At the PBE level, NbTlS₃ (Pnma) shows a mean electron effective mass of 0.65 electron masses.

According to PBEsol, hexagonal MgCsCl₃ (uniaxially strained by +0.75% along [0001]) has a mean electron effective mass of 0.38 electron masses.

At the r2SCAN level, a freestanding sheet of ScSbSeTe₂ (under an in-plane biaxial strain of +4%) shows a mean electron effective mass of 0.29 electron masses.

According to r2SCAN, PbYPI₂ (P6̄m2) has a mean electron effective mass of 1.05 electron masses.

According to r2SCAN+SOC, HgCdMgSe₃ (P3m1) has a mean electron effective mass of 0.08 electron masses.

According to PBEsol, ZrAl₂BaO₆ (P4/mmm) has a mean electron effective mass of 0.60 electron masses.

According to PBEsol, TiSiC₂ (P3m1) (at the lattice parameters of ZrSiC₂) has a mean electron effective mass of 0.94 electron masses.

According to PBEsol, ordered Ga₀.₁₂₅Al₀.₈₇₅P (R3m) (+2% isotropic strain within the (112̄0) plane) (remark: doubtful) has a mean electron effective mass of 0.34 electron masses.

At the mBJ level, CaRb₂H₄ (I4/mmm) ((110) biaxial strain, ε∥ = -3%, ε⊥ = 0) (remark: doubtful) shows a mean electron effective mass of 1.01 electron masses.

At the r2SCAN level, K₂BiAsSnS₆ (P3) (+1% isotropic strain within the (0001) plane) shows a mean electron effective mass of 0.63 electron masses.

According to r2SCAN+D3(BJ), α-Sb₂O₃ (+0.5% isotropic strain within the (001) plane) has a mean electron effective mass of 0.57 electron masses.

At the r2SCAN level, ordered In₀.₂₅Sc₀.₇₅N (Pmm2) ((001) biaxial strain, ε∥ = +3%, ε⊥ = 0) shows a mean electron effective mass of 0.37 electron masses.

At the r2SCAN level, ordered W₀.₅Mo₀.₅S₂ (P6̄m2) (+2.4% isotropic strain within the (0001) plane) shows a mean electron effective mass of 0.61 electron masses.

At the WC level, Hf₃Se₂S₄ (P1̄) (remark: doubtful) shows a mean electron effective mass of 0.50 electron masses.

According to PBEsol, B1 RbH ((001) biaxial strain, ε∥ = -3%, ε⊥ = 0) has a mean electron effective mass of 0.45 electron masses.

At the LDA level, NaBiS2 (R-3m) (+1.6% biaxial strain in the (0001) plane) shows a mean electron effective mass of 0.22 electron masses.